HSE06 on r²SCAN geometries gives an O atom (bonded to 3 In and 1 Ga; 3.30 Å from the defect) at interstitial H (charge -1; as a hydroxyl; nearest metals Ga at 2.4 Å, In at 2.4 Å, Zn at 2.4 Å, In at 2.7 Å and Ga at 3.4 Å) in a-InGaZnO4 (cooling rate 3 K/ps) (remark: such values missed their lab check; a learned potential made the glass; metals trap two of the electrons, and in HSE06 such forms are almost never as stable as charge +1; includes a lasting rearrangement of the glass) a quadrupole coupling C_Q of ¹⁷O of 3.60 MHz.